DFT results

- spinel Y₂CdSe₄ (space group Fd3̄m): r²SCAN+rVV10 Vzz(Y) 0.43 ×10²¹ V/m², Y-site field-gradient asymmetry parameter 0.00, Vzz(Cd) 0.00 ×10²¹ V/m², Vzz(Se) 12.8 ×10²¹ V/m², Se-site field-gradient asymmetry parameter 0.00
- rhombohedral InTi₄Te₈ (space group R3̄m): r²SCAN+rVV10 log-log slope of magnetic moment versus volume 4.37, K 22.5 GPa
- orthorhombic GdThAu₂ (space group Pmn2₁): r²SCAN atomic volume 25.4 Å3/atom
- orthorhombic KBePO₄ (space group Pna2₁): r²SCAN shifted to the HSE06 gap refractive index at 589 nm for light polarized along a 1.57, refractive index n along [010] at λ = 589 nm 1.56, refractive index along the c axis at 589 nm 1.56
- trigonal YScCTe (space group P3̄m1): r²SCAN worst-axis ρ0λ 313 ×10⁻¹⁶ Ω m²
- orthorhombic FeNi₂Au (space group Pmmm): r²SCAN DOS at EF with SOC 0.51 per eV per atom
- monoclinic LuRuO₄ (space group P2₁/c): r²SCAN 2p-projected electron count per O site in the occupied bands 4.8, DOS-weighted average of E − E_VBM over occupied O 2p states -3.14 eV
- rhombohedral TlLuNb₆Cl₁₈ (space group R3): r²SCAN 4d-projected electron count per Nb site in the occupied bands 3.8, DOS-weighted average of E − E_VBM over occupied Nb 4d states -3.20 eV, 3p-projected electron count per Cl site in the occupied bands 5.3, DOS-weighted average of E − E_VBM over occupied Cl 3p states -4.42 eV
- hexagonal Co₇P₄ (space group P6̄m2): r²SCAN free-carrier plasma frequency 1.76 eV, rms electron group velocity at EF 1.87 ×10⁵ m/s, electrical resistivity times electron MFP 33.9 ×10⁻¹⁶ Ω m², ħω_p,min 1.67 eV, maximum Drude plasma frequency 1.93 eV, ρ0λ along the best axis 29.6 ×10⁻¹⁶ Ω m²
- monoclinic KNa₄SnSb₃ (space group P2₁/c): r²SCAN+rVV10 convex hull distance ΔE_hull 3 meV/atom, cohesive energy (E_coh) 2.43 eV atom⁻¹, ρ 3.71 g/cm^3, spin-orbit-corrected formation energy per atom -0.506 eV atom⁻¹
- monoclinic ZrTi₃Nb (space group C2/m): r²SCAN mean Bader charge on zirconium atoms 0.19 e, mean Bader charge on titanium atoms 0.39 e, mean Bader charge on niobium atoms -1.35 e
- tetragonal CaPdIn₅ (space group P4/mmm): r²SCAN C11 105 GPa, C12 28.5 GPa, C13 39.1 GPa, C33 91.7 GPa, C44 23.1 GPa, C66 25.2 GPa
- monoclinic BiCd₄O(BO₃)₃ (space group Cm): r²SCAN Vzz(Bi) -17.0 ×10²¹ V/m², Bi-site field-gradient asymmetry parameter 0.94, Bi quadrupolar coupling constant CQ (absolute value) 173 MHz, position of the highest-frequency peak in the bismuth NQR spectrum 26.6 MHz
- tetragonal RbMnSb (space group P4/nmm): r²SCAN+rVV10 calculated lowest direct bandgap 1.28 eV, calculated energy gap including spin-orbit interaction 1.18 eV
- AgAuF3 (space group P21/c): r²SCAN conduction-band effective mass 1.80 mₑ
- hexagonal YPd₂B (space group P6₂22): r²SCAN Vzz(Y) 3.79 ×10²¹ V/m², Y-site field-gradient asymmetry parameter 0.47, Vzz(Pd) 5.49 ×10²¹ V/m², Pd-site field-gradient asymmetry parameter 0.24, Pd quadrupolar coupling constant CQ (absolute value) 87.6 MHz, position of the highest-frequency peak in the palladium NQR spectrum 26.0 MHz